cubic hafnium(IV) nitride in No. 220 | r²SCAN | formation energy -1.8 eV per atom
tetragonal Mg<sub>2</sub>SiO<sub>4</sub> (magnesium orthosilicate) in No. 139 | r²SCAN | formation energy -2.7 eV per atom; vs lab value: Mg2SiO4 (Pnma): formation enthalpy -2174 kJ/mol (298 K)
DyZr3N2 in Pmma | r²SCAN | formation energy -1.3 eV per atom
W2SiO6 in C2/m | r²SCAN | formation energy -2.4 eV per atom
orthorhombic CuNi<sub>4</sub>Se<sub>5</sub> in No. 36 | r²SCAN+rVV10 | formation energy -0.3 eV per atom
monoclinic Tl<sub>2</sub>Ba<sub>2</sub>GeSe<sub>5</sub> in No. 4 | r²SCAN | formation energy -1.2 eV per atom
monoclinic GaHfF<sub>7</sub> in No. 4 | r²SCAN+rVV10 | formation energy -3.6 eV per atom
CaCr6Sn in P21/m | r²SCAN | formation energy 0.0 eV per atom
monoclinic Ta<sub>5</sub>C<sub>3</sub> in No. 10 | r²SCAN | formation energy -0.7 eV per atom
Na2HfGeO5 in P21/c, no spin | r²SCAN | formation energy -2.6 eV per atom
tetragonal CoAl<sub>2</sub>Se<sub>4</sub> in No. 111 | r²SCAN+rVV10 | formation energy -0.7 eV per atom
triclinic Ag<sub>3</sub>Mn(NO<sub>3</sub>)F<sub>6</sub> in No. 1 | r²SCAN | formation energy -1.4 eV per atom